{"compound": "CuAg2Mg", "space_group": "No. 225", "method": "MACE-MPA-0 (machine-learned potential)", "Voigt–Reuss–Hill shear modulus [GPa]": 18.30, "VRH-averaged elastic modulus E [GPa]": 50.80, "elastic stiffness coefficient c11 [GPa]": 78.27, "elastic stiffness coefficient c12 [GPa]": 74.71, "elastic stiffness coefficient c44 [GPa]": 52.73, "Poisson's ratio (Voigt–Reuss–Hill average)": 0.388}
{"compound": "plutonium oxyfluoride", "space_group": "No. 129", "method": "DFT-PBEsol", "Voigt–Reuss–Hill shear modulus [GPa]": 46.18, "VRH-averaged elastic modulus E [GPa]": 124.0, "elastic stiffness coefficient c11 [GPa]": 185.6, "elastic stiffness coefficient c12 [GPa]": 123.5, "elastic stiffness coefficient c13 [GPa]": 88.63, "elastic stiffness coefficient c33 [GPa]": 209.6}
{"compound": "CaBa3O4", "space_group": "No. 221", "method": "DFT-PBEsol", "Voigt–Reuss–Hill shear modulus [GPa]": 42.27, "VRH-averaged elastic modulus E [GPa]": 108.4, "Poisson's ratio (Voigt–Reuss–Hill average)": 0.282, "longitudinal wave speed cL in a polycrystal [km/s]": 5.002, "transverse wave speed cT in a polycrystalline solid [km/s]": 2.755, "θD from elastic constants [K]": 341.2}
{"compound": "PtFe3", "space_group": "No. 194", "method": "MEAM (force field)", "Voigt–Reuss–Hill shear modulus [GPa]": 58.59, "VRH-averaged elastic modulus E [GPa]": 160.1, "elastic stiffness coefficient c11 [GPa]": 286.2, "elastic stiffness coefficient c12 [GPa]": 177.8, "elastic stiffness coefficient c13 [GPa]": 138.3, "elastic stiffness coefficient c33 [GPa]": 319.8}
{"compound": "Zn5HgSe6", "space_group": "P1", "method": "PET-OMat-S+D3(BJ) (machine-learned potential)", "Voigt–Reuss–Hill shear modulus [GPa]": 28.11, "VRH-averaged elastic modulus E [GPa]": 73.66, "highest Gamma-point phonon wavenumber of the calculated cell [cm^-1]": 238.4, "Poisson's ratio (Voigt–Reuss–Hill average)": 0.310, "longitudinal wave speed cL in a polycrystal [km/s]": 3.959, "transverse wave speed cT in a polycrystalline solid [km/s]": 2.076}
{"compound": "AlGa4P4Sb", "space_group": "No. 8", "method": "DFT-PBEsol", "Voigt–Reuss–Hill shear modulus [GPa]": 45.90, "VRH-averaged elastic modulus E [GPa]": 114.7, "Poisson's ratio (Voigt–Reuss–Hill average)": 0.250, "empirical Vickers hardness estimate [GPa]": 6.931, "longitudinal wave speed cL in a polycrystal [km/s]": 5.703}
{"compound": "Mg5Pt3", "space_group": "I4/mcm", "method": "PET-OMat-S (machine-learned potential)", "Voigt–Reuss–Hill shear modulus [GPa]": 16.59, "VRH-averaged elastic modulus E [GPa]": 46.75, "elastic stiffness coefficient c11 [GPa]": 142.3, "elastic stiffness coefficient c12 [GPa]": 76.11, "elastic stiffness coefficient c13 [GPa]": 45.18, "elastic stiffness coefficient c33 [GPa]": 152.6}
{"compound": "AlFe4VSi2", "space_group": "No. 166", "method": "PET-OMat-S (machine-learned potential)", "Voigt–Reuss–Hill shear modulus [GPa]": 137.6, "VRH-averaged elastic modulus E [GPa]": 344.9, "elastic stiffness coefficient c11 [GPa]": 423.0, "elastic stiffness coefficient c12 [GPa]": 142.2, "elastic stiffness coefficient c13 [GPa]": 139.0, "elastic stiffness coefficient c33 [GPa]": 413.9}
{"compound": "LiYBaSe3", "space_group": "No. 11", "method": "PET-OMAD-S (machine-learned potential)", "Voigt–Reuss–Hill shear modulus [GPa]": 24.39, "VRH-averaged elastic modulus E [GPa]": 61.17, "highest Gamma-point phonon wavenumber of the calculated cell [cm^-1]": 402.5, "Poisson's ratio (Voigt–Reuss–Hill average)": 0.254, "longitudinal wave speed cL in a polycrystal [km/s]": 3.908, "transverse wave speed cT in a polycrystalline solid [km/s]": 2.244}
{"compound": "C16N8H48BrCl3", "space_group": "No. 1", "method": "DFT-r2SCAN", "Voigt–Reuss–Hill shear modulus [GPa]": 5.86, "VRH-averaged elastic modulus E [GPa]": 15.14, "mixing enthalpy with respect to P21/c C4N2H12Br and P21/c C4N2H12Cl [meV per atom]": 0.227, "Poisson's ratio (Voigt–Reuss–Hill average)": 0.292, "longitudinal wave speed cL in a polycrystal [km/s]": 3.846, "transverse wave speed cT in a polycrystalline solid [km/s]": 2.086}
{"compound": "CuNiLa2Ge2", "space_group": "No. 187", "method": "SevenNet-l3i5 (machine-learned potential)", "Voigt–Reuss–Hill shear modulus [GPa]": 26.57, "VRH-averaged elastic modulus E [GPa]": 71.80, "elastic stiffness coefficient c11 [GPa]": 128.1, "elastic stiffness coefficient c12 [GPa]": 79.13, "elastic stiffness coefficient c13 [GPa]": 61.04, "elastic stiffness coefficient c33 [GPa]": 88.12}
{"compound": "ScYCSe", "space_group": "No. 160", "method": "PET-OMat-S (machine-learned potential)", "Voigt–Reuss–Hill shear modulus [GPa]": 67.11, "VRH-averaged elastic modulus E [GPa]": 164.6, "elastic stiffness coefficient c11 [GPa]": 193.1, "elastic stiffness coefficient c12 [GPa]": 48.07, "elastic stiffness coefficient c13 [GPa]": 49.64, "elastic stiffness coefficient c33 [GPa]": 221.5}
{"compound": "PdPt3Co4", "space_group": "No. 123", "method": "MACE-MPA-0 (machine-learned potential)", "Voigt–Reuss–Hill shear modulus [GPa]": 105.2, "VRH-averaged elastic modulus E [GPa]": 272.0, "elastic stiffness coefficient c11 [GPa]": 403.1, "elastic stiffness coefficient c12 [GPa]": 98.16, "elastic stiffness coefficient c13 [GPa]": 171.6, "elastic stiffness coefficient c33 [GPa]": 287.7}
{"compound": "Rb2PdH4", "space_group": "I4/mmm", "method": "DFT-PBEsol", "Voigt–Reuss–Hill shear modulus [GPa]": 6.66, "VRH-averaged elastic modulus E [GPa]": 17.30, "elastic stiffness coefficient c11 [GPa]": 20.93, "elastic stiffness coefficient c12 [GPa]": 9.68, "elastic stiffness coefficient c13 [GPa]": 9.82, "elastic stiffness coefficient c33 [GPa]": 29.52}
{"compound": "K2TeBr4", "space_group": "I4/mmm", "method": "PET-MAD-S 1.6 (machine-learned potential)", "Voigt–Reuss–Hill shear modulus [GPa]": 6.21, "VRH-averaged elastic modulus E [GPa]": 15.88, "elastic stiffness coefficient c11 [GPa]": 28.57, "elastic stiffness coefficient c12 [GPa]": 7.37, "elastic stiffness coefficient c13 [GPa]": 4.47, "elastic stiffness coefficient c33 [GPa]": 20.09}
{"compound": "Cu6Ba3Si2Ge", "space_group": "No. 12", "method": "SevenNet-l3i5 (machine-learned potential)", "Voigt–Reuss–Hill shear modulus [GPa]": 21.87, "VRH-averaged elastic modulus E [GPa]": 58.18, "highest Gamma-point phonon wavenumber of the calculated cell [cm^-1]": 339.5, "mixing enthalpy with respect to R-3m BaCu2Si and R-3m BaCu2Ge [meV per atom]": -1.727, "Poisson's ratio (Voigt–Reuss–Hill average)": 0.330, "longitudinal wave speed cL in a polycrystal [km/s]": 3.849}
{"compound": "Ir12FeMn3", "space_group": "No. 229", "method": "SevenNet-0 (machine-learned potential)", "Voigt–Reuss–Hill shear modulus [GPa]": 70.98, "VRH-averaged elastic modulus E [GPa]": 196.1, "highest Gamma-point phonon wavenumber of the calculated cell [cm^-1]": 200.9, "Poisson's ratio (Voigt–Reuss–Hill average)": 0.382, "longitudinal wave speed cL in a polycrystal [km/s]": 4.433, "transverse wave speed cT in a polycrystalline solid [km/s]": 1.940}
{"compound": "PbSnSc6S", "space_group": "No. 156", "method": "MACE-MPA-0 (machine-learned potential)", "Voigt–Reuss–Hill shear modulus [GPa]": 31.09, "VRH-averaged elastic modulus E [GPa]": 80.67, "highest Gamma-point phonon wavenumber of the calculated cell [cm^-1]": 363.3, "mixing enthalpy with respect to P-3m1 Sc6Sn2S and P-3m1 Sc6Pb2S [meV per atom]": 1.086, "Poisson's ratio (Voigt–Reuss–Hill average)": 0.297, "longitudinal wave speed cL in a polycrystal [km/s]": 4.589}
{"compound": "PdPt3", "space_group": "No. 194", "method": "MACE-MPA-0 (machine-learned potential)", "Voigt–Reuss–Hill shear modulus [GPa]": 36.67, "VRH-averaged elastic modulus E [GPa]": 103.8, "elastic stiffness coefficient c11 [GPa]": 267.0, "elastic stiffness coefficient c12 [GPa]": 209.0, "elastic stiffness coefficient c13 [GPa]": 144.5, "elastic stiffness coefficient c33 [GPa]": 322.3}
{"compound": "SnCu2Cl6", "space_group": "No. 148", "method": "vdW-DF-cx", "Voigt–Reuss–Hill shear modulus [GPa]": 11.93, "VRH-averaged elastic modulus E [GPa]": 30.42, "elastic stiffness coefficient c11 [GPa]": 55.77, "elastic stiffness coefficient c12 [GPa]": 23.71, "elastic stiffness coefficient c13 [GPa]": 8.89}
{"compound": "Rh2WMo3Ti6", "space_group": "No. 107", "method": "PET-OMat-S (machine-learned potential)", "Voigt–Reuss–Hill shear modulus [GPa]": 39.85, "VRH-averaged elastic modulus E [GPa]": 111.2, "highest Gamma-point phonon wavenumber of the calculated cell [cm^-1]": 282.4, "mixing enthalpy with respect to P4/mmm Ti3Mo2Rh and P4/mmm Ti3W2Rh [meV per atom]": -0.287, "Poisson's ratio (Voigt–Reuss–Hill average)": 0.395, "longitudinal wave speed cL in a polycrystal [km/s]": 5.169}
{"compound": "Cu2TaTi3", "space_group": "No. 123", "method": "PET-OMat-S (machine-learned potential)", "Voigt–Reuss–Hill shear modulus [GPa]": 44.03, "VRH-averaged elastic modulus E [GPa]": 118.8, "elastic stiffness coefficient c11 [GPa]": 187.2, "elastic stiffness coefficient c12 [GPa]": 85.84, "elastic stiffness coefficient c13 [GPa]": 120.9, "elastic stiffness coefficient c33 [GPa]": 153.8}
{"compound": "Hf3Zr3GaSb2", "space_group": "P-62m", "method": "PET-OMAD-S (machine-learned potential)", "Voigt–Reuss–Hill shear modulus [GPa]": 53.25, "VRH-averaged elastic modulus E [GPa]": 137.6, "elastic stiffness coefficient c11 [GPa]": 188.6, "elastic stiffness coefficient c12 [GPa]": 76.86, "elastic stiffness coefficient c13 [GPa]": 84.18, "elastic stiffness coefficient c33 [GPa]": 134.4}
{"compound": "Ni5V", "space_group": "No. 12", "method": "SevenNet-l3i5 (machine-learned potential)", "Voigt–Reuss–Hill shear modulus [GPa]": 74.05, "VRH-averaged elastic modulus E [GPa]": 199.9, "Poisson's ratio (Voigt–Reuss–Hill average)": 0.349, "longitudinal wave speed cL in a polycrystal [km/s]": 6.057, "transverse wave speed cT in a polycrystalline solid [km/s]": 2.914, "θD from elastic constants [K]": 439.5}
{"compound": "Pt3Pd3Y2Si", "space_group": "No. 1", "method": "PET-MAD-S 1.6 (machine-learned potential)", "Voigt–Reuss–Hill shear modulus [GPa]": 44.74, "VRH-averaged elastic modulus E [GPa]": 121.8, "highest Gamma-point phonon wavenumber of the calculated cell [cm^-1]": 449.3, "Poisson's ratio (Voigt–Reuss–Hill average)": 0.361, "longitudinal wave speed cL in a polycrystal [km/s]": 4.215, "transverse wave speed cT in a polycrystalline solid [km/s]": 1.963}
{"compound": "Co4Ir3", "space_group": "No. 2", "method": "MACE-MPA-0 (machine-learned potential)", "Voigt–Reuss–Hill shear modulus [GPa]": 152.3, "VRH-averaged elastic modulus E [GPa]": 384.4, "Poisson's ratio (Voigt–Reuss–Hill average)": 0.262, "longitudinal wave speed cL in a polycrystal [km/s]": 5.561, "transverse wave speed cT in a polycrystalline solid [km/s]": 3.157, "θD from elastic constants [K]": 448.9}
{"compound": "Hg2Cd3Te5", "space_group": "No. 44", "method": "Stillinger-Weber (force field)", "Voigt–Reuss–Hill shear modulus [GPa]": 17.57, "VRH-averaged elastic modulus E [GPa]": 46.32, "Poisson's ratio (Voigt–Reuss–Hill average)": 0.318, "longitudinal wave speed cL in a polycrystal [km/s]": 3.125, "transverse wave speed cT in a polycrystalline solid [km/s]": 1.613, "θD from elastic constants [K]": 166.2}
{"compound": "ZrICl", "space_group": "C2/m", "method": "rVV10", "Voigt–Reuss–Hill shear modulus [GPa]": 18.64, "VRH-averaged elastic modulus E [GPa]": 47.02, "Poisson's ratio (Voigt–Reuss–Hill average)": 0.261}
{"compound": "Mg12Ag2AlGa", "space_group": "Cmmm", "method": "PET-OMat-S (machine-learned potential)", "Voigt–Reuss–Hill shear modulus [GPa]": 16.23, "VRH-averaged elastic modulus E [GPa]": 42.69, "highest Gamma-point phonon wavenumber of the calculated cell [cm^-1]": 266.9, "mixing enthalpy with respect to I4/mmm Mg6AgAl and I4/mmm Mg6AgGa [meV per atom]": 1.858, "Poisson's ratio (Voigt–Reuss–Hill average)": 0.315, "longitudinal wave speed cL in a polycrystal [km/s]": 4.487}
{"compound": "ZrSc3O6", "space_group": "No. 11", "method": "MACE-MPA-0 (machine-learned potential)", "Voigt–Reuss–Hill shear modulus [GPa]": 81.19, "VRH-averaged elastic modulus E [GPa]": 211.4, "Poisson's ratio (Voigt–Reuss–Hill average)": 0.302, "longitudinal wave speed cL in a polycrystal [km/s]": 7.762, "transverse wave speed cT in a polycrystalline solid [km/s]": 4.135, "θD from elastic constants [K]": 613.6}
{"compound": "In3AuSr3Ge2", "space_group": "No. 189", "method": "PET-OMAD-S (machine-learned potential)", "Voigt–Reuss–Hill shear modulus [GPa]": 32.67, "VRH-averaged elastic modulus E [GPa]": 79.92, "elastic stiffness coefficient c11 [GPa]": 82.28, "elastic stiffness coefficient c12 [GPa]": 23.76, "elastic stiffness coefficient c13 [GPa]": 33.29, "elastic stiffness coefficient c33 [GPa]": 89.52}
{"compound": "In4Zr3HfN8", "space_group": "No. 107", "method": "PET-MAD-S 1.6 (machine-learned potential)", "Voigt–Reuss–Hill shear modulus [GPa]": 121.3, "VRH-averaged elastic modulus E [GPa]": 301.9, "highest Gamma-point phonon wavenumber of the calculated cell [cm^-1]": 504.6, "mixing enthalpy with respect to P4/nmm HfInN2 and P4/nmm ZrInN2 [meV per atom]": -1.888, "Poisson's ratio (Voigt–Reuss–Hill average)": 0.244, "longitudinal wave speed cL in a polycrystal [km/s]": 6.470}